Compound; Space group; Case; Theory; Remark; Result; lab value
Al3AsSb2; #119; (100) slab, 10.6-Å-thick slab; HSE; -; computed lowest direct band-gap energy E_dir 1.553 eV; -
Hf2IrPd; -; (001) surface slab, ~9 Å thick, indexed on the ordered crystal's axes, outermost Ir replaced by Co; HSE; -; work function 3.9 eV; -
CsCuCdS2; Cmme; -; r2SCAN+rVV10; -; hole effective mass (harmonic mean over directions) 1.441 m_0; -
CdZn5S3Se3; #8; Li at the Zn position (Li_Zn) (site 3 of 5), 1 of 15 replaced; optPBE-vdW; -; "computed largest energy gap near the Fermi level 1.500 eV; computed energy gap between occupied and unoccupied states 0.000 eV"; -
Zr5Sn3Si; P63/mcm; Sb substituting for Sn, 1 in 12; r²SCAN; -; electronic density of states near the Fermi level (within about 0.4 eV) 0.524 states/eV per atom; -
Rb2OsO4; #121; -; PBEsol0; -; computed Eg 3.3 eV; -
La3Pt2Ge4; #12; (010) slab, 4.3-Å-thick slab; GGA-PBEsol; -; specific surface energy 1.3 J/m²; -
IrPt3Sb8; #148; (0001) slab, 3.7-Å-thick slab; MS-B86bl; -; computed Eg 0.0 eV; -
Y2CuZnAs2O2; #115; Al at the Zn position (Al_Zn), 1 of 4 replaced; r²SCAN; -; electronic density of states near the Fermi level (within about 0.4 eV) 0.179 states/eV per atom; -
Hf3NbN4; #15; -; r²SCAN; -; mean bond length at the Nb site for 6-fold coordination 2.308 angstrom; -
LaRhZn11; #2; neutral Zn monovacancy (V_Zn) (next to 2 La, 1 Rh and 9 Zn), 26-atom cell, μi = μi(pure element); SOGGA; doubtful: it includes the strain energy of another functional's geometry; E_f 1.3 eV; -
MgZn2-type LuRe2; -; -; PET-OMat-S (machine-learned potential); -; E_f -0.3 eV per atom; -
RuRh8; I4/mmm; (100) surface, 12.0 Å film; HSE; -; work function 4.3 eV; -
Sr5Bi2O2; #123; F at the O position (F_O), 1 of 8 replaced; r²SCAN; -; ΔE_sub -0.1 eV; -
Sr4Ca3; -; (110) surface slab, ~10 Å slab cut parallel to {110} of the cubic parent structure, with Y occupying the outermost Ca sites; GGA-PBEsol; -; work function 2.7 eV; -
Pd3Ni2; #15; (010) slab, 13.1-Å-thick slab; GGA-PBEsol; -; "electronic density of states near the Fermi level (within about 0.2 eV) 1.616 states/eV per atom; spin polarization ratio near the Fermi energy -73.42 %; largest single-site spin moment (m_max) 0.958 μ_B"; -
Hf5Cu3; P4/mmm; neutral Cu-on-Hf antisite (8-fold site), 32-atom cell, Hf-rich; MACE-MPA-0 (machine-learned potential); -; E_f 0.9 eV; -
LaPdSi; #194; (11-20) slab, 8.4-Å-thick slab; r²SCAN; -; "average nearest-neighbor distance ⟨dNN⟩ 2.646 angstrom; vertical distance between the film's topmost and bottommost nuclei 6.417 angstrom; minimum distance between any two atoms 2.412 angstrom"; -
IrNi2Sb6; #162; (11-20) slab, 6.6-Å-thick slab; GGA-PBEsol; -; specific surface energy 1.2 J/m²; -
LaYNi4Sn2; #187; (11-20) slab, 10.9-Å-thick slab; vdW-DF2; -; electronic density of states near the Fermi level (within about 0.2 eV) 0.846 states/eV per atom; -
V2CoAl; #139; neutral antisite vanadium on the Al sublattice, 32-atom simulation cell; r2SCAN+rVV10; doubtful; total magnetization of the cell 5.193 μ_B; -
Sc4HfN5; #71; B at the N position (B_N) (site 3 of 3), 10% B doping; GGA-PBEsol; -; electronic density of states near the Fermi level (within about 0.4 eV) 0.220 states/eV per atom; -
CaMg3Zn; P21/m; (010) surface, 4.3 Å film; GGA-PBEsol; -; work function 3.2 eV; -
Ca2Pd3Si; #166; neutral Pd monovacancy (V_Pd), 24-atom cell, μi = μi(pure element); r²SCAN; -; E_f 2.0 eV; -
CsAuZnTe2; #12; -; DD-r2SCANH; -; "computed largest energy gap near the Fermi level 2.620 eV; computed energy gap between occupied and unoccupied states 2.620 eV"; -
CrBO4; #82; (100) slab, 4.6-Å-thick slab; HSE; -; computed Eg 2.8 eV; -
Bi2Sb4SeTe8; -; sheet; GGA-PBEsol; doubtful; electron affinity χ 4.3 eV; -
TiIrGe; #187; Sb at the Ge position (Sb_Ge), 1 of 12 replaced; r2SCAN+D3(BJ)+SOC; doubtful; ΔE_sub 0.9 eV; -
CsRb4Br5; #71; -; PET-MAD-S 1.6 (machine-learned potential); -; compression modulus 12 GPa; -
Mo2S3Te; #26; neutral S monovacancy (V_S) (site 3 of 3), 24-atom simulation cell; HSE; -; "computed largest energy gap near the Fermi level 0.622 eV; computed energy gap between occupied and unoccupied states 0.622 eV"; -
MgCdZn2Se4; #8; As at the Se position (As_Se) (next to 1 Cd, 1 Mg and 2 Zn), 1 of 16 replaced; HSE; doubtful: a missing or small moment may come from starting with too little spin, or none; "computed largest energy gap near the Fermi level 1.972 eV; computed energy gap between occupied and unoccupied states 0.000 eV"; -
Ag2SnSe3; #43; neutral Se monovacancy (V_Se) (site 1 of 3), 24-atom simulation cell; GGA-PBEsol; -; "computed largest energy gap near the Fermi level 0.242 eV; computed energy gap between occupied and unoccupied states 0.000 eV"; undoped Ag2SnSe3 (phase not stated): band gap 0.81 eV (293 K, photoelectric measurements)